When an O atom (bonded to 1 Ga and 2 Zn; 2.98 Å from the defect) at an O vacancy holding one H (charge -1; as H on metal; the missing O was bonded to 2 In and 2 Zn; nearest metals In at 1.5 Å, In at 2.1 Å, Zn at 2.5 Å, Zn at 2.6 Å and Ga at 3.9 Å) in amorphous InGaZnO4 of low density (5.24 g/cm³) is calculated with r2SCAN (remark: not checked against measurements; a learned potential made the glass; metals trap two of the electrons, and in HSE06 such forms are almost never as stable as charge +1; without the cell's charged background, about 0.2 eV higher per unit of positive charge; with the core hole its sign may differ), the initial-state O 1s core-level binding energy shift relative to the O average in the defect-free film is -0.44 eV and the defect-induced initial-state shift in the O 1s binding energy of the same atom is -0.32 eV.